| compound | space group | functional | energy above the convex hull of competing phases [meV per atom] |
|---|---|---|---|
| Si3B3O9N | R32 | DFT (r2SCAN) | 54 |
| In2Si2O7 | P41212 | DFT (r2SCAN) | 53 |
| Ga2In7CdON9 | P1 | DFT (r2SCAN) | 62 |
| TaNi2Nd3O9 | P21/c | r2SCAN+U | 6 |